We ran derived from HSE06, and from the study of self-trapping (r2SCAN, with the carrier's self-interaction removed), with any spin-orbit correction on HfLaO6Sb [P312, no. 149] and found that its computed band gap (including any spin-orbit correction) minus the self-trapped hole level depth is 3.10 eV.
We ran derived from HSE06, and from the study of self-trapping (r2SCAN, with the carrier's self-interaction removed), with any spin-orbit correction on O9Sc2Se3 [P6_3/m, no. 176] and found that its computed band gap (including any spin-orbit correction) minus the self-trapped hole level depth is 3.60 eV.
When Ba2CuIO2 [P2_1/m, no. 11] is calculated with derived from HSE06, and from the study of self-trapping (r2SCAN+rVV10, with the carrier's self-interaction removed), with any spin-orbit correction, the computed band gap (including any spin-orbit correction) minus the self-trapped hole level depth is 2.81 eV.
We ran derived from HSE06, and from the study of self-trapping (r2SCAN, with the carrier's self-interaction removed), with any spin-orbit correction on Al3Ba3N5 [P-1, no. 2] and found that its computed band gap (including any spin-orbit correction) minus the self-trapped hole level depth is 1.78 eV.
When InO4Ta [C2/m, no. 12] is calculated with derived from HSE06, and from the study of self-trapping (r2SCAN, with the carrier's self-interaction removed), with any spin-orbit correction, the computed band gap (including any spin-orbit correction) minus the self-trapped hole level depth is 3.33 eV.
We ran derived from HSE06, and from the study of self-trapping (r2SCAN, with the carrier's self-interaction removed), with any spin-orbit correction on K2Te2Zn [Ibam, no. 72] and found that its computed band gap (including any spin-orbit correction) minus the self-trapped hole level depth is 2.04 eV.
We ran derived from HSE06, and from the study of self-trapping (r2SCAN, with the carrier's self-interaction removed), with any spin-orbit correction on KRbS3Si [C2/m, no. 12] and found that its computed band gap (including any spin-orbit correction) minus the self-trapped hole level depth is 2.51 eV.
We ran derived from HSE06, and from the study of self-trapping (r2SCAN, with the carrier's self-interaction removed), with any spin-orbit correction on Al9Mg3NO15 [Pm, no. 6] and found that its computed band gap (including any spin-orbit correction) minus the self-trapped hole level depth is 3.40 eV.
When InNbO4 [P2/c] is calculated with derived from HSE06, and from the study of self-trapping (r2SCAN, with the carrier's self-interaction removed), with any spin-orbit correction, the computed band gap (including any spin-orbit correction) minus the self-trapped hole level depth is 3.14 eV.
We ran derived from HSE06, and from the study of self-trapping (r2SCAN, with the carrier's self-interaction removed), with any spin-orbit correction on C2CaO6Zn [R-3, no. 148] and found that its computed band gap (including any spin-orbit correction) minus the self-trapped hole level depth is 4.23 eV.
We ran derived from HSE06, and from the study of self-trapping (r2SCAN, with the carrier's self-interaction removed), with any spin-orbit correction on ordered inverse spinel O4SnZn2 [P4_122, no. 91] and found that its computed band gap (including any spin-orbit correction) minus the self-trapped hole level depth is 2.20 eV.
When Ca3In2O6 [Pmc21] is calculated with derived from HSE06, and from the study of self-trapping (r2SCAN, with the carrier's self-interaction removed), with any spin-orbit correction, the computed band gap (including any spin-orbit correction) minus the self-trapped hole level depth is 2.05 eV.